Formula  Space group  Functional  Result
ZnTaZr  Imma, orthorhombic  PBEsol  formation energy per atom -0.06 eV/atom
Pd$_2$NbTa  P4mm, tetragonal  HSE06  mean atomic volume 16.4 Å³/atom
monoclinic Rb3KI8  Cm, No. 8  PET-OMAD-S (machine-learned potential)  formation energy per atom -1.16 eV/atom
PtW  Pmma, orthorhombic  PBEsol  N(E) within ~0.4 eV of E$_F$ 0.613 states/eV per atom; Hill shear modulus 165.7 GPa; VRH Young's modulus 425.5 GPa; maximum zone-centre phonon frequency ω$_{max}$ of the modelled cell 189.0 cm-1; Voigt-Reuss-Hill Poisson ratio ν$_{VRH}$ 0.284; v$_L$ (polycrystal) 5.126 km s⁻¹